According to LDA, triclinic SrCaIrAuIn4 (P1) (remark: doubtful: it includes the strain energy of another functional's geometry) has a heat of formation of -0.5 eV atom⁻¹.
At the HSE06 level, a molybdenum-on-niobium substitution (Mo_Nb) in trigonal NbGaF6 (P312) (1 in 6) (remark: doubtful: it includes the strain energy of another functional's geometry) shows a substitution energy E_sub of 4.5 eV.
According to CHGNet 0.3.0+D3(BJ) (machine-learned potential), a two-dimensional crystal of monoclinic ZrS3 (P21/m) (2 layers) has an energy of cleavage of 0.4 J m-2.
At the HSE06+D3(BJ) level, an iodine-on-tellurium substitution (I_Te) (site 7 of 8) in trigonal Sb6SeTe8 (P3m1) (1 in 32) shows a calculated largest E_g near the Fermi energy of 0.434 eV and a calculated occupied-unoccupied gap of 0.000 eV.
At the r2SCAN level, a copper-on-palladium substitution (Cu_Pd) in orthorhombic Pd2B (Pnnm) (1 in 16) shows a substitution energy E_sub of 1.1 eV.
According to r2SCAN, monoclinic Fr2Tl3I5 (C2/m) has a calculated minimum vertical band gap of 3.189 eV.
At the WC level, a silver-on-tin substitution (Ag_Sn) (site 1 of 2) in monoclinic BaSrSn2Se4 (P2/m) (1 in 8) (remark: doubtful: it includes the strain energy of another functional's geometry) shows a substitution energy E_sub of 1.7 eV.
According to vdW-DF2, the (100) surface of Sc4TiSb5 (I4/mmm) (8.1 Å film) has a density of states within about 0.2 eV of the Fermi energy of 0.584 states/eV per atom.
According to r2SCAN, neutral antisite zinc on the tellurium sublattice (Zn_Te) (next to 3 Mg and 1 Zn) in trigonal MgZn2SeTe2 (P3m1) (24-atom cell, from the pure elements) has a formation energy of 4.0 eV.
At the HISS level, tetragonal Ti4MoIr5 (P4/mmm) shows a density of states within about 0.2 eV of the Fermi energy of 0.465 states/eV per atom.
According to HSE06, the (010) surface of Rh6NiAl5 (Cmmm) (18.8 Å film) has a magnetic moment of 0.2 Bohr magnetons per atom.
At the r2SCAN level, a neutral gold monovacancy (V_Au) in cubic TiNi4Au (F-43m) (24-atom cell, from the pure elements) shows a formation energy of 2.5 eV.
At the PBEsol+DMFT level, Ta3NbFe12 (Im-3m) shows a largest long-lived d-shell local moment in the paramagnetic state of 0.745 μB, an instantaneous d-shell moment (maximum over sites) of 1.894 μB and a quasiparticle mass renormalization of 2.102.
At the PBEsol level, a magnesium-on-silver substitution (Mg_Ag) in tetragonal AgCu5Zn4 (P4/mmm) (1 in 4) shows a density of states within about 0.4 eV of the Fermi energy of 0.247 states/eV per atom.
At the optB86b-vdW level, tetragonal YAu2Al4Si (P4/nmm) shows a density of states within about 0.4 eV of the Fermi energy of 0.233 states/eV per atom.
At the r2SCAN+SOC level, cubic TiIrPdCu (F-43m) shows a calculated energy gap of 0.0 eV.